According to PBE0-D3(BJ), gaseous Mo(C2Me2)(CO)5 (C2Me2: 2-butyne) has a dipole moment of 4.51 D, an E_HOMO of -6.19 eV, a theoretical E_LUMO − E_HOMO of 4.56 eV, a zero-point vibrational energy (ZPVE) of 335.4 kJ/mol, a S° at T = 298 K of 567 J/(mol K) and a harmonic frequency of the strongest IR band of 2059 cm^-1. At the PBE0-D3(BJ) level, gaseous TiF4(py) (py: pyridine) shows a dipole moment of 7.12 D, an E_HOMO of -8.60 eV, a theoretical E_LUMO − E_HOMO of 6.28 eV, a zero-point vibrational energy (ZPVE) of 265.1 kJ/mol, a S° at T = 298 K of 443 J/(mol K) and a harmonic frequency of the strongest IR band of 728 cm^-1. At the ωB97M-V without VV10//ωB97X-D3(BJ) level, gaseous YOCl (name: chlorooxoyttrium) shows a dipole moment of 7.41 D. According to PBE0-D3(BJ), gaseous MoCl5(SMe) has a dipole moment of 3.48 D, an E_HOMO of -7.89 eV, a theoretical E_LUMO − E_HOMO of 2.59 eV, a zero-point vibrational energy (ZPVE) of 120.0 kJ/mol, a S° at T = 298 K of 488 J/(mol K) and a harmonic frequency of the strongest IR band of 383 cm^-1. According to ωB97M-V without VV10//ωB97X-D3(BJ), gaseous CH2C≡CH (name: propargyl radical) has a dipole moment of 0.11 D. At the ωB97X-D3(BJ) level, gaseous Nb(OOH)Cl4 shows a dipole moment of 2.77 D. According to ωB97M-V without VV10//ωB97X-D3(BJ), gaseous GeF3 (name: trifluorogermyl radical) has a dipole moment of 2.24 D. According to scalar-relativistic r2SCAN, an isolated Sb⁰–Ta⁰ atom pair (sign convention: + for a positive Ta end, state: lowest found) has a μ at 0.9 Å separation of 4.97 D, a μ at 1 Å separation of 4.76 D, a μ at 1.1 Å separation of 1.71 D, a μ at 1.2 Å separation of 1.67 D, a μ at 1.3 Å separation of 0.08 D and a μ at 1.4 Å separation of -0.17 D.